Simulation summary

1. wurtzite AlN (space group P6_3mc, #186), arsenic incorporated on the aluminum sublattice, charge +1, spin 1/2, about Cs symmetry, nucleus: Al with 4 N at 1.88 to 1.90 Å, 8.01 Å from the atom with the most spin, mean of 2 alike: PBEsol on HSE06 geometries (remark: this charge is never the stable one) quadrupole coupling eQVzz/h of ²⁷Al 1.70 MHz, net spin on the atom (in its Voronoi cell) 0.002 electrons
2. alpha-Al2O3 (space group R-3c, #167), chlorine incorporated on the oxygen sublattice neighboring chlorine incorporated on the oxygen sublattice, charge +1, spin 1/2, about C1 symmetry, nucleus: Al with 3 O at 1.78 to 1.80 Å, part of the defect and with the most spin: hybrid DFT (HSE06) (remark: this charge is never the stable one) quadrupole coupling eQVzz/h of ²⁷Al 5.08 MHz, field-gradient asymmetry η 0.20, net spin on the atom (in its Voronoi cell) 0.383 electrons, net s spin on the atom (in its PAW sphere) 0.116 electrons, net p spin on the atom (in its PAW sphere) 0.094 electrons, net d spin on the atom (in its PAW sphere) 0.024 electrons